nickel copper telluride (NiCuTe) (space group #216) was studied in TM, where its ΔH<sub>f</sub> equals -0.09 eV atom⁻¹.
CdZn<sub>2</sub>STe<sub>2</sub> (space group #119) (+3% uniaxial strain along [001], other dimensions held) was studied in MACE-MPA-0 (machine-learned potential) (remark: without LO-TO splitting), where its ω<sub>max</sub>(Γ) equals 230 cm^-1.
CsCd<sub>4</sub>P<sub>2</sub>As (space group #123) was studied in PBEsol+D3(BJ), where its mean atomic volume equals 24.3 Å^3/atom.
LiSiNO (space group Pmmn) was studied in PBEsol (remark: doubtful), where its directionally averaged hole effective mass (harmonic mean) equals 0.710 mₑ.
PdZn<sub>3</sub> intermetallic (space group #194) was studied in PBEsol, where its theoretical VBM–CBM gap equals 0.00 eV.
Fe<sub>7</sub>Pt intermetallic (space group #229) was studied in PBEsol, where its mean atomic volume equals 11.9 Å^3/atom.
Within HSE06, lutetium niobium oxide (LuNbO<sub>4</sub>) (space group #141) (at 6 GPa) is found to have a theoretical VBM–CBM gap of 5.65 eV.
Within r2SCAN, magnesium zinc oxide (MgZnO<sub>2</sub>) (space group #115) (-1% biaxial strain in the (001) plane) is found to have a lattice thermal conductivity (κ<sub>xx</sub> + κ<sub>yy</sub> + κ<sub>zz</sub>)/3 at room temperature of 34.98 W/mK, a lattice thermal conductivity perpendicular to the c axis at room temperature of 39.80 W/mK, a κ<sub>L</sub> along the c axis at room temperature of 25.33 W/mK and an average lattice thermal conductivity of the isotopically pure crystal at room temperature of 37.60 W/mK.
Within r²SCAN+D3(BJ), tantalum niobium fluoride (TaNbF<sub>8</sub>) (space group #65) is found to have an ω<sub>max</sub>(Γ) of the simulation cell of 658.6 cm^-1 and an alloy formation enthalpy from the I4/mmm parent compounds NbF<sub>4</sub> and TaF<sub>4</sub> of -25.20 meV per atom.
Within HSE06, Ca3NBi (space group P63/mmc) (remark: without LO-TO splitting) is found to have an ω<sub>max</sub>(Γ) of 603 cm^-1.
Within r2SCAN, Sr2AgSb (space group R-3m) is found to have a ΔH<sub>f</sub> of -0.81 eV atom⁻¹.
Within WC, cubic Laves phase NbCr<sub>2</sub> (-2.4% uniaxial strain along [110]) is found to have a density of states within about 0.2 eV of the Fermi energy of 1.145 states/eV per atom.
Within r2SCAN, PbCd<sub>3</sub>Se<sub>3</sub>Te (space group #25) (+3% biaxial strain in the (010) plane) is found to have a min. optical phonon freq. at Γ (imag. as negative) of 24.71 cm^-1, a mean high-frequency relative permittivity of 6.844 and a zero-frequency electronic refractive index (directional average) of 2.616.
TiIr intermetallic (space group #65) was studied in vdW-DF-C09 (remark: without LO-TO splitting), where its ω<sub>max</sub>(Γ) equals 307 cm^-1.
ZrWGe<sub>2</sub>Si<sub>2</sub> (space group #99) was studied in revTPSS, where its density of states within about 0.2 eV of the Fermi energy equals 0.292 states/eV per atom.
Within PBEsol, Zr<sub>2</sub>Co<sub>2</sub>Ag intermetallic (space group #71) (+1.5% biaxial strain in the (001) plane) is found to have a density of states within about 0.2 eV of the Fermi energy of 0.867 states/eV per atom, a spin polarization near the Fermi level of -7.05 %, a maximum site-projected spin moment of 0.322 Bohr magnetons, a strain-induced change in total energy of 4.771 meV per atom and a mean in-plane stress (negative in compression) of 3.066 GPa.
Zn2Pb2AsP2Sb (space group C2) was studied in PET-MAD-S 1.6 (machine-learned potential), where its ΔH<sub>f</sub> equals -0.06 eV atom⁻¹.
Within SevenNet-l3i5 (machine-learned potential), ruthenium zinc gallium germanide (Ru<sub>4</sub>Zn<sub>2</sub>GaGe) (space group #123) is found to have a ΔH<sub>f</sub> of -0.13 eV atom⁻¹.
Within r²SCAN+rVV10, Sn<sub>2</sub>SSe<sub>2</sub>Te (space group #156) is found to have a mean atomic volume of 26.9 Å^3/atom.
HgGePAs (space group #24) was studied in PET-OMAD-S (machine-learned potential), where its bulk elastic modulus equals 66 GPa.
BaCaMg (space group I4mm) (+1% biaxial strain in the (110) plane) was studied in WC (remark: doubtful: it relaxed to a cell whose proportions differ from the given one's by over 8%), where its mean atomic volume equals 38.7 Å^3/atom.
Within r2SCAN, PdAg4Sn (space group C2/m) is found to have a lattice parameter a of 9.213 Å, a b lattice parameter of 4.333 Å, a c of 5.599 Å, a calculated density of 10.28 g/cm3, a mean nearest-neighbour distance of 2.768 Å and a β (conventional cell) of 108.4 degrees.
CsIS<sub>2</sub>O (space group #8) was studied in r²SCAN+D3(BJ)-ATM, where its mean high-frequency relative permittivity equals 4.522 and its zero-frequency electronic refractive index (directional average) equals 2.127.
Within AM05, Fe7Ga (space group I4/mmm) (-1.5% biaxial strain in the (110) plane) is found to have a density of states within about 0.2 eV of the Fermi energy of 0.736 states/eV per atom, a spin polarization near the Fermi level of -25.47 % and a maximum site-projected spin moment of 2.412 Bohr magnetons.